Au3Cd [Pm-3m] / r²SCAN / lattice constant a: 4.1618 Å
amorphous HfO2 with 6.7 OH per nm², reaction O-H* + Ru(C6H6)(chd) → O-Ru(C6H6)(chd·H)* (Ru(C6H6)(chd) = (benzene)(1,3-cyclohexadiene)ruthenium), 1.19 nm² cell / HSE06-D3(BJ)//r2SCAN+rVV10 (remark: not checked against measurements; one patch of a glass that a learned potential made) / reaction energy (from the separated reactants to the adsorbed products): -0.70 eV
W(110) (clean surface), reaction Hf(MeCp)2Me(OMe) → Hf(MeCp)2(OMe)* + Me* (Hf(MeCp)2Me(OMe) = methoxo(methyl)bis(methylcyclopentadienyl)hafnium) at a full inhibitor layer of acetylacetone (enol) (bound by Hacac → C5H7O2* + ½ H2; 2.7 per nm²), 1.48 nm² supercell / optB88-vdW//r2SCAN+rVV10 (remark: not checked against measurements; a higher saddle may lie on the way; from a constrained structure, not a true saddle; the inhibitors move aside, over an unknown barrier) / transition-state energy (relative to the separated reactants): 1.92 eV / activation barrier (from the adsorbed state): 2.89 eV / shift of the transition-state energy by the inhibitor (inhibited less uninhibited surface, each at its best site): 4.33 eV
interstitial H in amorphous In-Ga-Zn oxide (In:Ga:Zn = 4:1:1), charge +1, as a hydroxyl whose O is bonded to Ga at 2.05 Å, In at 2.26 Å, In at 2.34 Å, with the next O 1.77 Å from H / r²SCAN (remark: a learned potential made the glass; this method's wavenumbers just missed their lab check) / harmonic O-H stretch wavenumber: 3223 cm-1 / O-H bond length: 0.991 Å / Bader charge of H: 0.62 e
x = 1.5 composition of a-SiOₓ modeled by Si44O66, reaction Si-Si + NH3 → Si-NH2 + H-Si of one molecule with one Si-Si bond, at one representative 2.33 Å bond, attacked Si coordinated to 3 O and 1 Si, leaving Si coordinated to 1 O and 3 Si at 104°, 108° and 114° to that bond / r2SCAN+rVV10 (remark: the glass is a bond-switching model) / zero-point correction to the reaction energy (from the free gas and the empty glass): 0.03 eV
ring-C6 adsorbed on Al/Sc-terminated Al3Sc(111), ring-C6: a ring of bare carbon atoms / optB88-vdW//rev-vdW-DF2 (remark: the same calculation in rev-vdW-DF2 missed its lab check) / formation energy (against CH4(g) and H2(g)): 9.18 eV
the reaction H2* → 2 H* on Ru(10-15) precovered with 5.9 C2H5 per nm², 1.35 nm² cell / optB88-vdW//rev-vdW-DF2 (remark: the same calculation in rev-vdW-DF2 missed its lab check on clean surfaces' barriers; the barrier may be too high, as the path starts above the reactants' lowest state; counts from the reactant's rearranged layer; the top may be too high, as its layer is in a higher form than the reactant's; the search may have missed a lower arrangement of the layer) / energy of the transition state relative to the gas-phase reactant: 0.32 eV / energy of the transition state less that on the clean surface, both relative to the gas: 0.75 eV
Se-site F in free-standing InSe single layer / rev-vdW-DF2 / most stable charge with Fermi level in mid gap: 1 e
α-cristobalite SiO2(101) surface carrying 4.9 fluorine atoms per nm² on which 0.6 oxygen atoms per nm² have then been exchanged for 2 F apiece, removal of one surface atom as SiF4(g), 1.63 nm² surface cell / HSE06//r2SCAN+rVV10 (remark: not checked against measurements; an upper bound) / removal energy (at the easiest site found, with any ligands taken from the surface): 4.59 eV
gaseous CFClBr, name: bromochlorofluoromethyl radical / B2GP-PLYP-D3(BJ)//ωB97X-D3(BJ) (remark: not checked against measurements) / vertical ionization energy: 8.98 eV / vertical electron affinity: 0.72 eV / adiabatic electron affinity: 2.12 eV / anion vertical detachment energy: 3.36 eV
gas-phase reaction S(NEt2)2 → S(NHEt)(NEt2) + C2H4 / PBE0-D3(BJ) / magnitude of the transition state's imaginary frequency: 900 cm-1 / C-H distance in the transition state (breaking bond): 1.766 Å / N-C distance in the transition state (breaking bond): 1.561 Å / N-H distance in the transition state (forming bond): 1.129 Å
In-Ga-Zn oxide (amorphous, 3:1:2 metal atomic ratio), O atom (bonded to 2 In, 1 Ga and 2 Zn; to 1 In, 1 Ga and 2 Zn without the defect; 3.29 Å from the defect) at interstitial H (charge -1; as H on metal; nearest metals In at 1.7 Å, Ga at 1.9 Å, Zn at 2.9 Å, Ga at 3.0 Å and Ga at 3.2 Å) / LAK on r2SCAN geometries (remark: such values missed their lab check; a learned potential made the glass; usually not the lowest form at this charge; the sign means little, as η is near 1) / quadrupole coupling C_Q of ¹⁷O: -1.68 MHz